Computed values

We ran SevenNet-l3i5+D3(BJ) (machine-learned potential) on In₂SSe in Cm and found that its volume is 28 Å³ per atom.
When the 2H-AsGa (112̄0) surface (film thickness 4.1 Å) is calculated with DFT (PBE), the mean nearest-neighbour distance is 2.437 Å, the vertical distance between the film's topmost and bottommost nuclei is 2.492 Å and the minimum distance between any two atoms is 2.437 Å.
We ran DFT (PBE) on a (100) film of GeSiW (around 8 angstroms thick, outermost germanium swapped out for vanadium) and found that its theoretical bandgap is 0.0 eV.
When MoSi₄W in Cmmm is calculated with PET-OMat-S (machine-learned potential), the isotropic shear modulus μ (Hill approximation) is 159.7 GPa, the isotropic Young's modulus in the Voigt–Reuss–Hill (VRH) scheme is 381.7 GPa, the isotropic Poisson ratio (VRH) is 0.195, the longitudinal wave speed cL in a polycrystal is 7.276 km/s, the speed of sound (shear waves, polycrystal) is 4.477 km/s and the Debye temperature derived from elastic moduli is 615.8 K.
We ran RPBE on a sheet of Al₇GaS₄Se₂Te₂ (remark: doubtful: it includes the strain energy of another functional's geometry) and found that its enthalpy of mixing from the two-dimensional end members Al₄TeSeS₂ and Ga₄TeSeS₂ of the same structure type is -8.458 meV/atom.
We ran DFT (PBE) on the neutral point defect Cᵢ in B₆Ba in R3̄m (+3% biaxial (111) strain, 28-atom supercell, Ba-rich conditions) (remark: doubtful: it includes the strain energy of another functional's geometry) and found that its formation energy is 3.6 eV.
When Al₂Ni in C2/c is calculated with MACE-MPA-0 (machine-learned potential), the mixing energy relative to Al and Ni in the Fm3̄m structure is -365.9 meV/atom.
When the epsilon-NTa (101̄0) surface in P6̄2m (film thickness 16.6 Å) is calculated with DFT (PBE), the mean nearest-neighbour distance is 2.090 Å, the vertical distance between the film's topmost and bottommost nuclei is 14.72 Å and the minimum distance between any two atoms is 2.047 Å.